Calculated properties

r2SCAN predicts that a (110)-oriented surface of cubic Ti2WGa (Fm-3m) has a surface energy of 2.26 J/m².
r2SCAN+rVV10 predicts that a (331)-oriented surface of NaCl-type CdTe has a surface energy of 0.41 J/m².
r2SCAN gives the (10-13) surface of GdPt2Sn (P63/mmc) a surface energy of 1.23 J/m².
r2SCAN predicts that the (032) surface of Na2ZnGeO4 (Pc) (remark: may be polar) has a surface energy of 0.77 J/m².
r2SCAN predicts that a (001)-oriented surface of orthorhombic La3Ga4 (Immm) has a surface energy of 0.56 J/m².
r2SCAN gives a (112)-oriented surface of orthorhombic VCr2C (Cmcm) (ISPIN = 1) a surface energy of 3.32 J/m².
r2SCAN+rVV10 predicts that a (131)-oriented surface of monoclinic Y6As5Te (C2/m) has a surface energy of 0.84 J/m².
PBEsol gives a (103)-oriented surface of tetragonal ScSnO (P4/nmm) a surface energy of 0.88 J/m².
r2SCAN gives a (130)-oriented surface of monoclinic RbBiO2 (C2/c) a surface energy of 0.27 J/m².
r2SCAN gives a (110)-oriented surface of zinc blende ZnO a surface energy of 1.15 J/m².
r2SCAN gives a (11-21)-oriented surface of hexagonal CaAg2Al3 (P6/mmm) a surface energy of 1.08 J/m².
r2SCAN predicts that a (100)-oriented surface of orthorhombic Ir3Ge4 (Pnma) has a surface energy of 1.35 J/m².